{"formula": "AlCu3Nb2", "sg": "#194", "xc": "r²SCAN", "nearest-neighbour Cu–Cu distance [Å]": 2.41, "closest Cu–Al contact distance [Å]": 2.47, "closest Nb–Cu contact distance [Å]": 2.85}
{"formula": "GeS4Sr2", "sg": "#62", "xc": "r2SCAN+rVV10", "energy separation between the two highest valence bands [eV]": 0.00}